{"compound": "4H-carborundum", "system": "Cl-Ga pair (ClC–GaSi), 4H polytype, charge -1, spin 1/2, on the hexagonal site of C and the hexagonal site of Si, about C1 symmetry, nucleus: Ga with 3 C at 1.93 to 1.94 Å and 1 Cl at 2.32 Å, part of the defect, 3.83 Å from the atom with the most spin", "method": "DD-PBE0 on HSE06 geometries", "⁶⁹Ga nuclear quadrupole coupling eQV_zz/h [MHz]": 94.4, "net spin within the atom's Voronoi cell [electrons]": 0.000}
{"compound": "W diffusion along the coincidence interface of Ru(0001) with Al-terminated α-Al2O3(0001)", "system": "coincidence-site match of 3:1 surface cells, θ = 30°, Al2O3 strain -1.6%, -1.6%", "method": "RPBE", "remark": "the same calculation in r2SCAN missed its lab check; an idealized interface; the cell's two interfaces act on each other across the thin layer", "excess energy of W on a substitutional site over the most favorable W configuration there [eV]": 0.00}
{"compound": "gallium zinc oxide (amorphous, 2 Ga per 1 Zn)", "system": "O atom (bonded to 2 Ga and 1 Zn; 3.51 Å from the defect) at an O vacancy (charge +2; the missing O was bonded to 2 Ga and 1 Zn; nearest metals Zn at 2.2 Å, Ga at 2.7 Å, Ga at 3.3 Å, Ga at 3.5 Å and Zn at 3.5 Å)", "method": "r²SCAN", "remark": "not checked against measurements; a learned potential made the glass; without the cell's charged background, about 0.2 eV higher per unit of positive charge; with the core hole its sign may differ", "O 1s BE shift (initial state only) vs. mean O BE of the defect-free film [eV]": 0.56, "O 1s binding energy shift without final-state effects, relative to the same atom in the absence of the defect [eV]": 0.28}
{"compound": "W_Sc substitution at the Σ5 (310)[001] STGB in Cu3Au-type Al3Sc", "system": "0.95 solutes per nm² of boundary", "method": "r2SCAN + Landauer transport", "remark": "this method missed its lab check on pure metals' clean boundaries; may not be converged", "increase in resistance-area product over the clean boundary [fΩ m²]": 0.090, "specific resistance [fΩ m²]": 1.88, "mean electron reflection probability [%]": 52.1, "Landauer conductance per unit cross-sectional area [×10¹⁵ S/m²]": 0.2771}
{"compound": "cubic diamond (carbon)", "system": "substitutional Au atom (AuC), net charge 0, spin state S = 3/2, defect symmetry ~Td", "method": "HSE", "net unpaired spin on all gold atoms combined [electrons]": 0.64, "net unpaired spin on all carbon atoms combined [electrons]": 2.36}
{"compound": "(0001) surface of AlN with three fluorine atoms for every four outermost aluminum atoms", "system": "C atom (in C3H9Si; bonded to 3 H and Si; one of 3 alike) of reacted SiMe3Cl (split into C3H9Si (on F) and Cl (on Al)), coverage 1.00 × 10¹⁴ cm⁻²", "method": "r2SCAN ΔSCF on r2SCAN+rVV10 geometries", "remark": "its lab check passed, but had no case like this; the slab has an unscreened polarization field; the slab's own field lowers the top's lines by roughly 0.55 eV against the substrate's; other products may be lower", "binding energy Eb of the carbon 1s level with respect to the vacuum level of the surface without adsorbates (calibrated to one measured line) [eV]": 289.32}
{"compound": "the gas-phase protolysis GeH4 + (CH3)2NNH2 → GeH3NHN(CH3)2 + H2", "method": "transition-state theory with Eckart tunneling on ωB97M-V//ωB97X-D3(BJ)", "remark": "this method missed its lab check on rates", "log10(k∞/cm³ molecule⁻¹ s⁻¹) at 100 °C": -41.5, "log10(k∞/cm³ molecule⁻¹ s⁻¹) at 200 °C": -35.7, "log10(k∞/cm³ molecule⁻¹ s⁻¹) at 300 °C": -31.8, "log10(k∞/cm³ molecule⁻¹ s⁻¹) at 400 °C": -29.0}
{"compound": "α-cristobalite SiO2(101) surface with 4.9 Si-CH3 groups per nm²", "system": "etch step (*O)3Si(CH3) + HCl(g) → (*O)2SiCl(CH3) + *OH (HCl breaking the Si-O back bond), cell area 1.63 nm²", "method": "HSE06-D3(BJ)//r2SCAN+rVV10", "computed E_gap (thin slab, incl. surface states, before reaction) [eV]": 7.37, "HOMO level of the slab before the etch step (E_vac = 0) [eV]": -8.13, "position of the slab's lowest empty level prior to reaction, with the vacuum level set to zero [eV]": -0.77, "computed band gap of the thin slab at the transition state, including surface states [eV]": 6.61, "computed energy gap Eg of the thin slab with its surface states after reaction, before product desorption [eV]": 7.11}
{"compound": "Pca2₁ ZrO2", "system": "(011) film, -2% biaxial strain, homogeneous switching via Pbcm with O crossing the cation planes", "method": "r2SCAN+rVV10", "average anion displacement during polarization switching, measured against the cations [Å]": 0.667, "average dynamical charge per anion along the switching path [e]": -2.00}
{"compound": "a shorted capacitor of polar (Pca21) Hf0.5Zr0.5O2 (001) between CoSi2(110) electrodes", "system": "8 cation planes thick, ordered alloy, fluorite-type CoSi2 strained to fit the film, abrupt single-domain model, polarization counted from cubic fluorite", "method": "r2SCAN+rVV10", "remark": "the same calculation in HSE06 missed its lab check", "electron barrier height for polarization directed toward the interface [eV]": 1.99}
{"compound": "vanadium(IV) carbide", "space_group": "Fm-3m", "system": "boron trapped by the vanadium vacancy, B in 4-fold C coordination, displaced host C, vacancy-formation cost included, B sourced from B2H6 → H2 release, removed V to elemental V", "method": "r²SCAN", "remark": "not checked against measurements; run without spin, though r2SCAN would give the crystal moments", "solution energy E_sol excluding zero-point energy [eV]": 3.80, "solution energy E_sol including zero-point energy [eV]": 3.47}
{"compound": "indium gallium oxide (amorphous, 1 In per 2 Ga)", "system": "O atom (bonded to 3 Ga at 1.84 to 2.00 Å), no defects, quench #8", "method": "LAK on r2SCAN geometries", "remark": "such values missed their lab check; a learned potential made the glass", "oxygen-17 quadrupolar coupling C_Q [MHz]": 5.38}
{"compound": "interstitial H in amorphous In-Hf oxide (In:Hf = 5:1)", "system": "mean over samples", "method": "r2SCAN + transition-state theory", "remark": "a learned potential made the glass; the activation energy is too high, to judge by measurements on In-Ga-Zn oxides", "base-10 logarithm of the defect diffusivity in cm²/s at 100 °C in the +1 charge state": -17.3, "base-10 logarithm of the defect diffusivity in cm²/s at 200 °C in the +1 charge state": -14.0, "base-10 logarithm of the defect diffusivity in cm²/s at 300 °C in the +1 charge state": -11.8, "base-10 logarithm of the defect diffusivity in cm²/s at 400 °C in the +1 charge state": -10.2}
{"compound": "slab of Si(111) whose top-layer atoms are each capped with one H", "system": "etch step (*Si)2SiBr2 → the surface without it + SiBr2(g) (SiBr2 leaving; once the site has reacted with 1 HBr), cell area 1.15 nm²", "method": "rev-vdW-DF2//r2SCAN+rVV10", "remark": "r2SCAN+rVV10 missed its lab check on barriers; the saddle may be that of another motion", "activation energy barrier [eV]": 2.26, "reverse barrier from the adsorbed products [eV]": 0.17, "overall energy barrier (largest increase from any state to a subsequent one, including desorption) [eV]": 2.70}
{"compound": "Ta(110) (clean surface)", "system": "O atom (bonded to H and C, and to Ta of the surface) of intact adsorbed acetylacetone (enol), coverage 0.81 × 10¹⁴ cm⁻²", "method": "PBEsol ΔSCF on r2SCAN+rVV10 geometries", "remark": "not checked against measurements", "core-level O 1s binding-energy shift (relative to O bonded to H and C in gaseous Hacac, after adding the adsorbate-free surface's work function) [eV]": -0.17}
{"compound": "CuAu-ordered GaAlAs2", "space_group": "P-4m2", "system": "interstitial Pd, an ordered alloy, in the growth that favours it most, with chemical potentials relative to the elements of -0.75 eV for Pd", "method": "r2SCAN with HSE06 band edges", "remark": "a lower state may be missing; the defect may not keep this charge in a larger cell; not checked against measurements", "formation energy E_f of the defect with charge +2 for a Fermi level at the top of the valence band [eV]": 2.06}
{"compound": "gallium(III) antimonide", "space_group": "F-43m", "system": "tensile loading in the [100] direction, uniaxial stress state", "method": "r²SCAN", "true axial stress σt under 1% tensile strain [GPa]": 0.65, "true axial stress σt under 2.5% tensile strain [GPa]": 1.64, "true axial stress σt under 5% tensile strain [GPa]": 3.35, "true axial stress σt under 7.5% tensile strain [GPa]": 5.07, "true axial stress σt under 10% tensile strain [GPa]": 6.76, "true axial stress σt under 12.5% tensile strain [GPa]": 8.31}
{"compound": "indium zinc oxide (amorphous, 2 In per 1 Zn)", "system": "O atom (bonded to 1 In and 3 Zn; 3.61 Å from the defect) at interstitial H (charge +1; as a hydroxyl; nearest metals In at 2.6 Å, In at 2.7 Å, In at 2.7 Å, Zn at 2.8 Å and In at 2.9 Å)", "method": "LAK on r2SCAN geometries", "remark": "such values missed their lab check; a learned potential made the glass; includes a lasting rearrangement of the glass", "oxygen-17 quadrupolar coupling C_Q [MHz]": -2.73}
{"compound": "the aqueous cleavage of the Si-O bond of Si-OH at a corner of the cage Si4O6, whose other corners bear H (a cluster model of SiO2) by water", "system": "3 further explicit waters, in pure water, associative path", "method": "PBE0-D3(BJ)/SMD//B3LYP-D4", "remark": "this method missed its lab check", "product-complex free energy at 25 °C, referenced to the free reactants [kJ mol⁻¹]": 9.8}
{"compound": "atomic O coadsorbed with Cp on Ir(111) (Cp preadsorbed at 1.9 per nm²)", "system": "supercell area of 1.61 nm²", "method": "rev-vdW-DF2", "remark": "the layer has a lower arrangement that the search missed", "Bader charge on the adsorbate (net) [e]": -0.82, "change in surface work function after adsorption [eV]": 0.05, "wavenumber of the stiffest harmonic adsorbate mode [cm-1]": 483}
{"compound": "GaN", "space_group": "P63mc", "system": "recoiling N atom, wurtzite structure, bonded to 4 Ga, 192-atom cell at 0 K, kicked about 3° off the line of one of its bonds, towards that neighbour, 3° from pointing at a bonded neighbour, 71° from the c axis, on a line that passes 0.1 Å from the Ga atom 1.9 Å ahead, one trajectory after a recoil of 29.7 eV", "method": "r²SCAN", "remark": "not checked against measurements", "total formation energy of the relaxed residual defects [eV]": 8.17}
{"compound": "CoCp(CO)2 adsorbed on amorphous HfO2 with 6.7 F per nm²", "system": "coverage 0.84 per nm², intact", "method": "r2SCAN+rVV10", "remark": "not checked against measurements; one small patch, and a learned potential made the glass; the surface is metastable, as it has a lower form", "binding energy to the surface (negative if bound) [eV]": -1.32}
{"compound": "gaseous PMe2(NHtBu)", "system": "name: (tert-butylamino)dimethylphosphine", "method": "binary-encounter-Bethe (BEB) theory on G0W0 levels//ωB97X-D3(BJ)", "remark": "not checked against measurements", "total electron-impact ionization cross section at 10 eV [Å²]": 0.499, "total electron-impact ionization cross section at 12 eV [Å²]": 1.32, "total electron-impact ionization cross section at 15 eV [Å²]": 3.75, "total electron-impact ionization cross section at 20 eV [Å²]": 9.47, "total electron-impact ionization cross section at 30 eV [Å²]": 17.5, "total electron-impact ionization cross section at 50 eV [Å²]": 23.8}
{"compound": "aqueous conversion of [HgBr(H2O)4]⁺ (distorted square pyramidal, singlet) to [HgBr(H2O)3]⁺ (tetrahedral, singlet)", "system": "any H2O consumed or released counted as liquid water", "method": "r2SCAN-D4/SMD//B3LYP-D4 with no outer waters", "remark": "not checked against measurements", "standard Gibbs free energy change at 25 °C [kJ mol⁻¹]": 5.2}